| compound | space group | case | theory | remark | result |
|---|---|---|---|---|---|
| SnZn2O4(110) surface | Cmmm | 14.4 Å film | HSE06 hybrid DFT | - | computed smallest direct gap 2.999 eV |
| RuNi4 | Immm | (001) surface, 18.6 Å film | r2SCAN meta-GGA | - | electron work function 4.20 eV |
| Al6Mn | Cmcm | Pt at the Al position (site 2 of 3), 1 in 24 | v2-sregTM | - | density of states within about 0.4 eV of the Fermi energy 0.388 states/eV per atom |
| MgIrZn2 | I4/mmm | (100) surface, 5.7 Å film | r2SCAN+SOC | doubtful: it includes the strain energy of another functional's geometry | surface energy γ 1.60 J/m² |
| MnCo4AgSe8 | F-43m | - | GGA-PBEsol | - | density of states within about 0.4 eV of the Fermi energy 0.379 states/eV per atom; DOS spin polarization near E_F 21.55 %; largest atomic spin magnetic moment 3.551 Bohr magnetons |
| wurtzite MgSe | - | Pt at the Mg position, 1 in 24 | HSE06 hybrid DFT | - | a-axis length 4.207 angstrom; lattice parameter c 6.858 angstrom; average nearest-neighbor distance at the 4-coordinate dopant site 2.535 angstrom; change in average atomic volume -0.380 % |
| InRh3(100) surface | Pmmn | 9.0 Å film | HSE06 hybrid DFT | - | electron work function 4.64 eV |
| RbVN2 | Fd-3m | - | HSE06 hybrid DFT | - | computed maximum gap around the Fermi energy 1.313 eV; computed HOMO-LUMO energy gap ΔE_HL 1.313 eV |
| Al8Ni4Pt2IrCu | C2/m | - | PET-OMat-S (machine-learned potential) | - | atomic volume 13.2 Å³/atom |
| GaRh | P213 | - | r2SCAN meta-GGA | - | a-axis length 4.822 angstrom; density ρ 10.23 g/cm^3; average nearest-neighbour interatomic distance 2.516 angstrom; average nearest-neighbor distance around Ga (CN = 13) 2.770 angstrom |
| CaO4Cl2 | - | neutral Ca vacancy in a sheet, 28-atom cell | HISS | - | electron work function 5.58 eV |
| NiSe | R-3m | ultrathin sheet, 1 layer | r2SCAN+D3(BJ) | - | density of states within about 0.2 eV of the Fermi energy 0.765 states/eV per atom |
| RuCuO4 | P21/c | - | GGA-PBEsol | - | Θ_D (elastic) 528.1 K |
| AlGaPd(100) surface | I4mm | 6.7 Å film | HISS | - | computed band gap 0.00 eV |
| BaAu2O2 | I41/amd | neutral Ba interstitial, 30-atom cell, from the pure elements | r2SCAN meta-GGA | doubtful: two programs disagree under PBEsol | formation enthalpy -0.07 eV |
| MgSc2N | P63/mmc | - | r2SCAN+D3(BJ)-ATM | - | computed band gap 0.00 eV |
| Al3IrCa3Si2(10-10) surface | P-62m | 5.9 Å film | HSE06 hybrid DFT | doubtful: it includes the strain energy of another functional's geometry | surface energy γ 1.23 J/m² |
| PbSnO3 | C2/m | (100) surface, 18.8 Å film | HSE06 hybrid DFT | - | CBM depth below vacuum 4.05 eV |
| GaNb6Ti | Amm2 | Ta at the Ti position, 1 in 4 | r2SCAN meta-GGA | - | a-axis length 3.380 angstrom; lattice parameter b 9.085 angstrom; lattice parameter c 9.163 angstrom; average nearest-neighbor distance at the 14-coordinate dopant site 3.029 angstrom; change in average atomic volume 0.236 % |
| AlCuSeTe(010) surface | Cc | 16.3 Å film | r2SCAN+rVV10 | - | ionisation energy 5.30 eV |
| ZnAuRbS2 | C2/m | Se at the S position, 1 in 12 | r2SCAN meta-GGA | - | computed maximum gap around the Fermi energy 2.216 eV; computed HOMO-LUMO energy gap ΔE_HL 2.216 eV |
| WFe5Si4 | - | (110) slab, about 8 Å thick (on the ordered crystal's own axes) | BEEF-vdW | - | density of states within about 0.2 eV of the Fermi energy 0.765 states/eV per atom |
| Ti5WGe2Si2 | Cmmm | (010) surface, 8.7 Å film | r2SCAN+SOC | - | electron work function 3.87 eV |
| InPd5Sc6 | C2/m | neutral Pd vacancy (site 3 of 3), 24-atom cell, from the pure elements | r2SCAN meta-GGA | - | formation enthalpy 2.26 eV |